Within DFT-HSE06, LiGeNO in Pmmn is found to have a formation energy from the elements of -1.03 eV/atom.

TiMo5Ge2 in P-4m2 was studied in r2SCAN+SOC, where its formation energy from the elements equals -0.30 eV/atom.

Within DFT-r2SCAN, ordered Ga2Se2.5S0.5 in Cm is found to have a formation energy from the elements of -0.71 eV/atom.

Au2 Sb2 Sn1 in R-3m was studied in DFT-r2SCAN, where its formation energy from the elements equals -0.05 eV/atom.

Within DFT (LDA), Al1 B1 Ga3 Sb5 in Imm2 is found to have a formation energy from the elements of 0.07 eV/atom.

Within BEEF-vdW, Al4 Cu3 Rh1 in Cmmm is found to have a formation energy from the elements of -0.43 eV/atom.

Within SCAN+rVV10, Tl4GeBi2S in I-42m is found to have a formation energy from the elements of 0.12 eV/atom.

Within r2SCAN+D3(BJ)-ATM, Ge1 Mg1 Sb2 in I-42d is found to have a formation energy from the elements of -0.12 eV/atom.

NbHfC in P3m1 was studied in MS2 (remark: doubtful: it includes the strain energy of another functional's geometry), where its formation energy from the elements equals -0.57 eV/atom.

In3 S5 Sc2 Te1 Y1 in Cm was studied in DFT-HSE06, where its formation energy from the elements equals -1.44 eV/atom.

Within SG4, TaTiSi2C4 in P3m1 is found to have a formation energy from the elements of -0.04 eV/atom.

Within vdW-DF-C09, Al2 Ga2 S3 Te3 in Cm is found to have a formation energy from the elements of -0.68 eV/atom.

Ni2SeO in Fmmm was studied in r2SCAN+rVV10, where its formation energy from the elements equals -0.36 eV/atom.

Within DFT-PBEsol, As2 Cu2 Ga4 S3 Se1 in C2 is found to have a formation energy from the elements of -0.46 eV/atom.

Within SCAN, Sb2 Se1 Y3 in P-3m1 is found to have a formation energy from the elements of -1.54 eV/atom.

Within rev-vdW-DF2, AgCuIn2Se2S2 in P1 (remark: doubtful: it includes the strain energy of another functional's geometry) is found to have a formation energy from the elements of -0.45 eV/atom.

Al4 Br1 Cl1 I2 Se4 in P1 was studied in r2SCAN+D3(BJ)-ATM, where its formation energy from the elements equals -1.14 eV/atom.

Within RPA@r2SCAN, LiBO2 in I-42d is found to have a formation energy from the elements of -2.61 eV/atom. In the lab, LiBO2 (P21/c) shows a formation enthalpy of -1032.2 kJ/mol (298.15 K).

Within r2SCAN+rVV10, Ga1 Mo1 Ni1 in Imma is found to have a formation energy from the elements of -0.26 eV/atom.

Within DFT-PBEsol, Mg2 S1 Se2 Te3 Zn4 in Pm is found to have a formation energy from the elements of -0.68 eV/atom.

Hg4 Se5 Te1 Zn2 in P3m1 was studied in SG4, where its formation energy from the elements equals -0.26 eV/atom.

Within AM05, Cu1 In1 Ni1 Ti1 in F-43m is found to have a formation energy from the elements of -0.25 eV/atom.

Within PET-OMAD-S (machine-learned potential), Ca2 In1 Mg3 Zn4 in C222 is found to have a formation energy from the elements of -0.20 eV/atom.

C1 Mo2 Zr1 in Cmmm was studied in DFT-HSE06 (remark: doubtful: it includes the strain energy of another functional's geometry), where its formation energy from the elements equals -0.21 eV/atom.